Computed values

| formula | symmetry | functional | result | lab value |
|---|---|---|---|---|
| S3SeZn4 | P3m1, #156 | RPBE | min. optical phonon freq. at Γ (imag. as negative) 48.86 cm⁻¹ | - |
| PdSi | F-43m, #216 | GGA-PBEsol | calculated band gap Eg 0.00 eV | PdSi (B31, Pnma): band gap 0 eV (a metal, no gap) |